- monoclinic Sc$_{2}$SnS$_{5}$ (No. 12): a learned potential, quasi-harmonic to first order, on a structure that the potential relaxed and DFT didn't orientationally averaged coefficient of linear thermal expansion α at 300 K from a machine-learned interatomic potential 13.0 ×10⁻⁶ K⁻¹, average coefficient of linear thermal expansion between 300 and 1000 K from a machine-learned interatomic potential 13.7 ×10⁻⁶ K⁻¹, mean Grüneisen constant at 300 K using a machine-learned force field 1.06, thermal pressure coefficient αK_T at 300 K (MLIP) 1.79 MPa/K
- orthorhombic Fe$_{2}$Co$_{7}$Al$_{2}$B$_{8}$ (No. 71): a learned potential, quasi-harmonic to first order, on a structure that the potential relaxed and DFT didn't orientationally averaged coefficient of linear thermal expansion α at 300 K from a machine-learned interatomic potential 7.9 ×10⁻⁶ K⁻¹, average coefficient of linear thermal expansion between 300 and 1000 K from a machine-learned interatomic potential 9.5 ×10⁻⁶ K⁻¹, mean Grüneisen constant at 300 K using a machine-learned force field 1.53, thermal pressure coefficient αK_T at 300 K (MLIP) 5.50 MPa/K, lattice thermal expansion coefficient (1/a)(da/dT) at 300 K with an ML potential 5.9 ×10⁻⁶ K⁻¹, MLIP-predicted axial thermal expansion coefficient α$_{b}$ at 300 K 12.5 ×10⁻⁶ K⁻¹
- Sr4Re6O19 (I23): a learned potential, quasi-harmonic to first order, on a structure that the potential relaxed and DFT didn't orientationally averaged coefficient of linear thermal expansion α at 300 K from a machine-learned interatomic potential 4.8 ×10⁻⁶ K⁻¹, average coefficient of linear thermal expansion between 300 and 1000 K from a machine-learned interatomic potential 5.9 ×10⁻⁶ K⁻¹, mean Grüneisen constant at 300 K using a machine-learned force field 0.77, thermal pressure coefficient αK_T at 300 K (MLIP) 1.83 MPa/K, lattice thermal expansion coefficient (1/a)(da/dT) at 300 K with an ML potential 4.8 ×10⁻⁶ K⁻¹, MLIP-predicted axial thermal expansion coefficient α$_{b}$ at 300 K 4.8 ×10⁻⁶ K⁻¹
- monoclinic TiNi$_{8}$Ga$_{3}$ (No. 10): a learned potential, quasi-harmonic to first order, on a structure that the potential relaxed and DFT didn't orientationally averaged coefficient of linear thermal expansion α at 300 K from a machine-learned interatomic potential 12.0 ×10⁻⁶ K⁻¹, average coefficient of linear thermal expansion between 300 and 1000 K from a machine-learned interatomic potential 12.6 ×10⁻⁶ K⁻¹, mean Grüneisen constant at 300 K using a machine-learned force field 1.92, thermal pressure coefficient αK_T at 300 K (MLIP) 6.32 MPa/K
- tetragonal BeGa$_{2}$O$_{4}$ (No. 122): a learned potential, quasi-harmonic to first order, on a structure that the potential relaxed and DFT didn't orientationally averaged coefficient of linear thermal expansion α at 300 K from a machine-learned interatomic potential 2.4 ×10⁻⁶ K⁻¹, average coefficient of linear thermal expansion between 300 and 1000 K from a machine-learned interatomic potential 4.3 ×10⁻⁶ K⁻¹, mean Grüneisen constant at 300 K using a machine-learned force field 0.40, thermal pressure coefficient αK_T at 300 K (MLIP) 1.10 MPa/K, lattice thermal expansion coefficient (1/a)(da/dT) at 300 K with an ML potential 2.3 ×10⁻⁶ K⁻¹, MLIP-predicted axial thermal expansion coefficient α$_{b}$ at 300 K 2.3 ×10⁻⁶ K⁻¹
- rhombohedral Cu$_{4}$AgCd$_{2}$ (No. 148): a learned potential, quasi-harmonic to first order, on a structure that the potential relaxed and DFT didn't orientationally averaged coefficient of linear thermal expansion α at 300 K from a machine-learned interatomic potential 19.0 ×10⁻⁶ K⁻¹, mean Grüneisen constant at 300 K using a machine-learned force field 2.20, thermal pressure coefficient αK_T at 300 K (MLIP) 5.88 MPa/K, lattice thermal expansion coefficient (1/a)(da/dT) at 300 K with an ML potential 19.6 ×10⁻⁶ K⁻¹, MLIP-predicted axial thermal expansion coefficient α$_{b}$ at 300 K 19.6 ×10⁻⁶ K⁻¹, α$_{c}$ (300 K, MLIP) 17.6 ×10⁻⁶ K⁻¹
- Y2Zr3W3N12 (I41/acd): a learned potential, quasi-harmonic to first order, on a structure that the potential relaxed and DFT didn't orientationally averaged coefficient of linear thermal expansion α at 300 K from a machine-learned interatomic potential 7.1 ×10⁻⁶ K⁻¹, average coefficient of linear thermal expansion between 300 and 1000 K from a machine-learned interatomic potential 8.1 ×10⁻⁶ K⁻¹, mean Grüneisen constant at 300 K using a machine-learned force field 1.68, thermal pressure coefficient αK_T at 300 K (MLIP) 3.96 MPa/K, lattice thermal expansion coefficient (1/a)(da/dT) at 300 K with an ML potential 7.7 ×10⁻⁶ K⁻¹, MLIP-predicted axial thermal expansion coefficient α$_{b}$ at 300 K 7.7 ×10⁻⁶ K⁻¹
- cubic Cs$_{2}$SrNiF$_{6}$ (No. 225): a learned potential, quasi-harmonic to first order, on a structure that the potential relaxed and DFT didn't orientationally averaged coefficient of linear thermal expansion α at 300 K from a machine-learned interatomic potential 15.6 ×10⁻⁶ K⁻¹, average coefficient of linear thermal expansion between 300 and 1000 K from a machine-learned interatomic potential 16.8 ×10⁻⁶ K⁻¹, mean Grüneisen constant at 300 K using a machine-learned force field 1.34, thermal pressure coefficient αK_T at 300 K (MLIP) 2.92 MPa/K, lattice thermal expansion coefficient (1/a)(da/dT) at 300 K with an ML potential 15.6 ×10⁻⁶ K⁻¹, MLIP-predicted axial thermal expansion coefficient α$_{b}$ at 300 K 15.6 ×10⁻⁶ K⁻¹
- cubic LuMnCo$_{2}$ (No. 225): a learned potential, quasi-harmonic to first order, on a structure that the potential relaxed and DFT didn't orientationally averaged coefficient of linear thermal expansion α at 300 K from a machine-learned interatomic potential 15.4 ×10⁻⁶ K⁻¹, average coefficient of linear thermal expansion between 300 and 1000 K from a machine-learned interatomic potential 15.9 ×10⁻⁶ K⁻¹, mean Grüneisen constant at 300 K using a machine-learned force field 1.81, thermal pressure coefficient αK_T at 300 K (MLIP) 4.90 MPa/K, lattice thermal expansion coefficient (1/a)(da/dT) at 300 K with an ML potential 15.4 ×10⁻⁶ K⁻¹, MLIP-predicted axial thermal expansion coefficient α$_{b}$ at 300 K 15.4 ×10⁻⁶ K⁻¹
- MoBO3 (R-3c): a learned potential, quasi-harmonic to first order, on a structure that the potential relaxed and DFT didn't orientationally averaged coefficient of linear thermal expansion α at 300 K from a machine-learned interatomic potential 3.1 ×10⁻⁶ K⁻¹, average coefficient of linear thermal expansion between 300 and 1000 K from a machine-learned interatomic potential 4.4 ×10⁻⁶ K⁻¹, mean Grüneisen constant at 300 K using a machine-learned force field 0.69, thermal pressure coefficient αK_T at 300 K (MLIP) 1.76 MPa/K, lattice thermal expansion coefficient (1/a)(da/dT) at 300 K with an ML potential -0.1 ×10⁻⁶ K⁻¹, MLIP-predicted axial thermal expansion coefficient α$_{b}$ at 300 K -0.1 ×10⁻⁶ K⁻¹
- Mg2Be8Se7S3 (P-4m2): a learned potential, quasi-harmonic to first order, on a structure that the potential relaxed and DFT didn't orientationally averaged coefficient of linear thermal expansion α at 300 K from a machine-learned interatomic potential 6.5 ×10⁻⁶ K⁻¹, average coefficient of linear thermal expansion between 300 and 1000 K from a machine-learned interatomic potential 8.2 ×10⁻⁶ K⁻¹, mean Grüneisen constant at 300 K using a machine-learned force field 0.82, thermal pressure coefficient αK_T at 300 K (MLIP) 1.54 MPa/K, lattice thermal expansion coefficient (1/a)(da/dT) at 300 K with an ML potential 6.6 ×10⁻⁶ K⁻¹, MLIP-predicted axial thermal expansion coefficient α$_{b}$ at 300 K 6.6 ×10⁻⁶ K⁻¹
- orthorhombic Y$_{2}$CrSbO$_{7}$ (No. 74): a learned potential, quasi-harmonic to first order, on a structure that the potential relaxed and DFT didn't orientationally averaged coefficient of linear thermal expansion α at 300 K from a machine-learned interatomic potential 7.0 ×10⁻⁶ K⁻¹, average coefficient of linear thermal expansion between 300 and 1000 K from a machine-learned interatomic potential 8.4 ×10⁻⁶ K⁻¹, mean Grüneisen constant at 300 K using a machine-learned force field 1.57, thermal pressure coefficient αK_T at 300 K (MLIP) 4.10 MPa/K, lattice thermal expansion coefficient (1/a)(da/dT) at 300 K with an ML potential 6.9 ×10⁻⁶ K⁻¹, MLIP-predicted axial thermal expansion coefficient α$_{b}$ at 300 K 7.0 ×10⁻⁶ K⁻¹
- Y8BP6 (Fm-3m): a learned potential, quasi-harmonic to first order, on a structure that the potential relaxed and DFT didn't orientationally averaged coefficient of linear thermal expansion α at 300 K from a machine-learned interatomic potential 8.4 ×10⁻⁶ K⁻¹, average coefficient of linear thermal expansion between 300 and 1000 K from a machine-learned interatomic potential 9.0 ×10⁻⁶ K⁻¹, mean Grüneisen constant at 300 K using a machine-learned force field 1.27, thermal pressure coefficient αK_T at 300 K (MLIP) 2.01 MPa/K, lattice thermal expansion coefficient (1/a)(da/dT) at 300 K with an ML potential 8.4 ×10⁻⁶ K⁻¹, MLIP-predicted axial thermal expansion coefficient α$_{b}$ at 300 K 8.4 ×10⁻⁶ K⁻¹
- Pm3Pd20Ge6 (Fm-3m): a learned potential, quasi-harmonic to first order, on a structure that the potential relaxed and DFT didn't orientationally averaged coefficient of linear thermal expansion α at 300 K from a machine-learned interatomic potential 11.5 ×10⁻⁶ K⁻¹, average coefficient of linear thermal expansion between 300 and 1000 K from a machine-learned interatomic potential 11.8 ×10⁻⁶ K⁻¹, mean Grüneisen constant at 300 K using a machine-learned force field 2.21, thermal pressure coefficient αK_T at 300 K (MLIP) 5.38 MPa/K, lattice thermal expansion coefficient (1/a)(da/dT) at 300 K with an ML potential 11.5 ×10⁻⁶ K⁻¹, MLIP-predicted axial thermal expansion coefficient α$_{b}$ at 300 K 11.5 ×10⁻⁶ K⁻¹
- triclinic Sc$_{2}$GeS$_{5}$ (No. 2): a learned potential, quasi-harmonic to first order, on a structure that the potential relaxed and DFT didn't orientationally averaged coefficient of linear thermal expansion α at 300 K from a machine-learned interatomic potential 8.4 ×10⁻⁶ K⁻¹, average coefficient of linear thermal expansion between 300 and 1000 K from a machine-learned interatomic potential 9.2 ×10⁻⁶ K⁻¹, mean Grüneisen constant at 300 K using a machine-learned force field 0.92, thermal pressure coefficient αK_T at 300 K (MLIP) 1.58 MPa/K
- marcasite-type OsSb$_{2}$: a learned potential, quasi-harmonic to first order, on a structure that the potential relaxed and DFT didn't orientationally averaged coefficient of linear thermal expansion α at 300 K from a machine-learned interatomic potential 6.2 ×10⁻⁶ K⁻¹, average coefficient of linear thermal expansion between 300 and 1000 K from a machine-learned interatomic potential 6.4 ×10⁻⁶ K⁻¹, mean Grüneisen constant at 300 K using a machine-learned force field 1.42, thermal pressure coefficient αK_T at 300 K (MLIP) 2.63 MPa/K, lattice thermal expansion coefficient (1/a)(da/dT) at 300 K with an ML potential 6.6 ×10⁻⁶ K⁻¹, MLIP-predicted axial thermal expansion coefficient α$_{b}$ at 300 K 6.1 ×10⁻⁶ K⁻¹